Calculated properties

Ge substituting for In in CuHg2InS4 (space group Pmn21) (1 in 4) was studied in PBEsol, where its substitution energy equals 1.38 eV.

Within PET-OMat-S (machine-learned potential), PdNi4 (space group C2/m) is found to have a shear modulus (Hill average) of 75.77 GPa, a Young's modulus (Hill average) of 201.0 GPa, a Poisson's ratio (Hill average) of 0.327, a longitudinal speed of sound in a polycrystal of 5.530 km/s, a transverse speed of sound in a polycrystal of 2.806 km/s and an elastic Debye temperature of 411.6 K.